- CoP (P21/c): r²SCAN modulus of rigidity 108 GPa, Young's modulus (Y) 274 GPa